Calculated properties

r2SCAN run on a-InGaZnO4 obtained at a quenching rate of 3 K ps⁻¹, O atom (bonded to 1 In, 1 Ga and 2 Zn at 1.87 to 2.32 Å), no defects, quench #1 (remark: such values missed their lab check; a learned potential made the glass) finished: quadrupole coupling C_Q of ¹⁷O = -2.28 MHz, field-gradient asymmetry η = 0.69